Computed values

hydroxylated (101) face of α-cristobalite SiO2 with 4.9 OH nm⁻² present as single silanols, band of the O-H stretch of OH bonded to Hf (the lower in wavenumber of 2 such; one mode per cell) at the reacting site after the step Hf-O-H* + Ti(OMe)4 → Hf-O-Ti(OMe)3* + MeOH (earlier: HfCl4 binds at O-H and loses Cl as HCl, then H2O replaces the grafted group's Cl with OH, releasing HCl (three times)), A_cell = 1.6 nm² by GGA-PBEsol (remark: the product may have lower forms) → mean length of the stretching bonds 0.972 Å